hexagonal NbN (10-10)/rhombohedral CaCN2 (01-12) | r2SCAN+rVV10 with HSE06 band edges (remark: this method failed a lab check: a barrier's change between two metals on one substrate) | electron barrier: 3.46 eV | hole barrier: 1.39 eV
hexagonal La (0001)/cubic BaF2 (111) | r2SCAN+rVV10 with HSE06 band edges (remark: this method failed a lab check: a barrier's change between two metals on one substrate) | electron barrier: 1.52 eV | hole barrier: 7.31 eV
hexagonal Mo2GaC (0001)/tetragonal ZnSnP2 (110) | r2SCAN+rVV10 with HSE06 band edges (remark: this method failed a lab check: a barrier's change between two metals on one substrate) | electron barrier: 0.644 eV | hole barrier: 1.07 eV
Sb2Te3 monolayer in contact with In (001) | r2SCAN+rVV10 with HSE06 band edges (remark: this method failed a lab check: a barrier's change between two contacts, against spectra) | electron barrier: -0.228 eV | hole barrier: 0.962 eV